Simulation summary

With r²SCAN+rVV10, we obtain for O_i at the (100) 180° domain wall in Pca2₁ Hf₀.₅Zr₀.₅O₂ (tetragonal-reversed, polar-in-register wall, cations layered in alternating planes along c, charge -2, position (0, 0, 0.5) of the non-polar parent unit cell, one defect every 51 Å² of wall, wall advancing by O crossing the cation plane) (remark: not checked against measurements; the extra O can hold its layer partly reversed; the wall slides freely from some places; a well on the path isn't counted; uncorrected for its images' field, which can attract the wall) an E_a for domain-wall motion past the defect (overall, easy direction) of 0.488 eV and a highest overall energy barrier for domain-wall motion past the defect in the harder direction of 0.532 eV.